compound & space group & case & functional & remark & result \\
\hline
NiAu$_{2}$GeO$_{4}$ & P2/m, No. 10 & 600 K & r²SCAN+U & - & lattice thermal conductivity 8.3 W/(m K); κ$_{L}$ (isotopically pure) 8.3 W/(m K); lattice thermal conductivity at a crystallite size of 100 nm 5.8 W/(m K); lattice thermal diffusivity 2.5 mm²/s; volumetric heat capacity at constant volume 3.25 MJ/(m³ K); specific-heat-weighted anharmonic phonon linewidth in percent of frequency 2.7 \\
MgMn$_{3}$Se$_{4}$ & Pmn2$_{1}$, No. 31 & 300 K & r²SCAN+rVV10 & - & phononic part of the thermal conductivity for heat flow along the crystallographic a axis 7.3 W/(m K); lattice thermal conductivity along the b axis 7.5 W/(m K); lattice thermal conductivity along [001] 8.1 W/(m K) \\
AlB2-type HfB2 & P6/mmm & - & HSE06 + SOC & - & 300 K intrinsic carrier concentration 1.4e+21 per cm³; 600 K intrinsic carrier concentration 1.4e+21 per cm³; 900 K intrinsic carrier concentration 1.5e+21 per cm³ \\
KLiTiSe3 & C2/c & - & r²SCAN+rVV10 & - & K phonon band center 99 cm-1; Li phonon band center 257 cm-1; Ti phonon band center 237 cm-1; Se phonon band center 126 cm-1 \\
Sc$_{2}$O$_{2}$S & P6$_{3}$/mmc, No. 194 & - & r2SCAN meta-GGA & - & % change in a per 1% change in cell volume 0.34; percent c-axis strain at 1% volumetric strain 0.33 \\
MgSbAsO6 & P-31c & - & r2SCAN meta-GGA & - & static k value 10.0 \\
ZrCl3 & C2/m & - & r²SCAN and r²SCAN+rVV10 & - & static k value 6.3 \\
AlPSe & C2/m, No. 12 & 300 K & r²SCAN+rVV10 & - & κ$_{L}$ along a in a single 100 nm grain 1.4 W/(m K); lattice thermal conductivity along the b axis within a single 100 nm grain 16 W/(m K); lattice thermal conductivity κ$_{L}$ of an individual 100 nm crystallite along the c axis 4.1 W/(m K) \\
HfZr2Pd4Sb4 & I-42m & holes & r²SCAN + SOC & The undoped crystal's own electrons and holes change the coefficient by 10 μV/K or more up to 10¹⁸ per cm³ at 600 K and up to 10¹⁹ at 900 K, and the second set's often at heavier doping and lower temperature too. Those values hang on the gap, and on giving electrons and holes the same relaxation time. HSE06 gives these bands a gap of 0.77 eV & Seebeck coefficient at 900 K and a carrier concentration of 1e+18 cm⁻³ 38 μV/K; Seebeck coefficient at 900 K and a carrier concentration of 1e+19 cm⁻³ 429 μV/K; Seebeck coefficient at 900 K and a carrier concentration of 1e+20 cm⁻³ 339 μV/K; Seebeck coefficient at 900 K and a carrier concentration of 1e+21 cm⁻³ 154 μV/K \\
Pd$_{7}$Se$_{4}$ & P2$_{1}$2$_{1}$2, No. 18 & - & r2SCAN meta-GGA & - & largest phonon frequency in the Brillouin zone 260 cm-1; average phonon frequency ⟨ω⟩ 140 cm-1; first-moment Debye temperature 270 K; widest gap in the phonon density of states 0 cm-1; vibrational zero-point energy 26.1 meV atom⁻¹; specific heat at constant volume at 298 K 0.247 J/g·K \\
Pb$_{2}$CdUO$_{6}$ & P2$_{1}$/c, No. 14 & - & r²SCAN + SOC & - & intrinsic S at T = 900 K (DOS scattering model) 936 μV/K \\
Sc2MgGa2 & P4/mbm & Ga 2p core level, reference: gallium, in space group 64 & r2SCAN meta-GGA & - & binding energy with respect to E$_{F}$ 1115.55 eV; core-level binding energy shift -0.85 eV; initial-state contribution to the core-level shift -0.65 eV; final-state contribution to the CLS -0.20 eV \\
SrYAgTe$_{3}$ & Cmcm, No. 63 & - & r²SCAN+rVV10 & - & E$_{form}$ -1.42 eV per atom \\
WOBr$_{4}$ & I4, No. 79 & 300 K & r²SCAN+rVV10 & - & 50% thermal conductivity accumulation frequency at 100 nm grain size 70 cm-1; 90% thermal conductivity accumulation frequency at 100 nm grain size 793 cm-1 \\
PtIn$_{6}$Ge$_{2}$O$_{9}$ & Fm$\bar{3}$m, No. 225 & conduction electrons & r²SCAN + SOC & - & Seebeck coefficient at 300 K and a carrier concentration of 1e+18 cm⁻³ -352 μV/K; Seebeck coefficient at 300 K and a carrier concentration of 1e+19 cm⁻³ -204 μV/K; Seebeck coefficient at 300 K and a carrier concentration of 1e+20 cm⁻³ -95 μV/K; Seebeck coefficient at 300 K and a carrier concentration of 1e+21 cm⁻³ -26 μV/K \\
ordered Sn$_{0.5}$Si$_{0.5}$F$_{3}$ & Fm$\bar{3}$m, No. 225 & holes & HSE06 + SOC & - & Seebeck coefficient at 600 K and a carrier concentration of 1e+18 cm⁻³ 807 μV/K; Seebeck coefficient at 600 K and a carrier concentration of 1e+19 cm⁻³ 609 μV/K; Seebeck coefficient at 600 K and a carrier concentration of 1e+20 cm⁻³ 410 μV/K; Seebeck coefficient at 600 K and a carrier concentration of 1e+21 cm⁻³ 208 μV/K \\
RbReO$_{4}$ & I4$_{1}$/a, No. 88 & - & HSE06 hybrid DFT & - & optical dielectric constant 2.52; optical refractive index 1.59; n$_{max}$ − n$_{min}$ 0.023; R (below E$_{g}$) 0.052; optical polarizability 9.06 Å³ per formula unit \\
ScGaO3 & C2/c & - & r2SCAN meta-GGA & - & √⟨u²⟩ per Cartesian component for Sc at 0 K 0.041 Å; √⟨u²⟩ per Cartesian component for Ga at 0 K 0.036 Å; √⟨u²⟩ per Cartesian component for O at 0 K 0.054 Å \\
Li$_{2}$O$_{2}$ & P$\bar{6}$2m, No. 189 & conduction electrons & HSE06 + SOC & - & Seebeck coefficient at 300 K and a carrier concentration of 1e+18 cm⁻³ -640 μV/K; Seebeck coefficient at 300 K and a carrier concentration of 1e+19 cm⁻³ -442 μV/K; Seebeck coefficient at 300 K and a carrier concentration of 1e+20 cm⁻³ -252 μV/K; Seebeck coefficient at 300 K and a carrier concentration of 1e+21 cm⁻³ -102 μV/K \\
Mg3Fe3(PO4)4 & P1 & - & r²SCAN+U and HSE06 & - & largest ω$_{LO}$ among the polar modes 1172 cm-1 \\
Ga$_{3}$O$_{3}$(AsO$_{4}$) & R3m, No. 160 & 300 K & r2SCAN meta-GGA & - & 50% thermal conductivity accumulation frequency at 100 nm grain size 81 cm-1; 90% thermal conductivity accumulation frequency at 100 nm grain size 216 cm-1 \\
Er$_{3}$BeCrS$_{7}$ & P6$_{3}$, No. 173 & 600 K & r2SCAN meta-GGA & - & phononic part of the thermal conductivity for heat flow along the crystallographic a axis 0.73 W/(m K); lattice thermal conductivity along the b axis 0.73 W/(m K); lattice thermal conductivity along [001] 1.5 W/(m K) \\
CaGaAs & Pnma, No. 62 & - & r2SCAN meta-GGA & has imaginary modes; without LO-TO splitting & maximum zone-center phonon frequency (no LO-TO splitting) 245 cm-1 \\
Na$_{5}$AuO$_{4}$ & C2/m, No. 12 & - & r2SCAN meta-GGA & - & lattice vibrational free energy at 50 K 51 meV atom⁻¹; lattice vibrational free energy at 100 K 49 meV atom⁻¹; lattice vibrational free energy at 200 K 38 meV atom⁻¹; lattice vibrational free energy at 298 K 18 meV atom⁻¹; lattice vibrational free energy at 600 K -83 meV atom⁻¹; lattice vibrational free energy at 1000 K -275 meV atom⁻¹ \\